DFT results

[WC] tetragonal AuNi4La2Sb3 (space group P-4m2, No. 115): density of states within about 0.4 eV of the Fermi energy = 0.597 states/eV per atom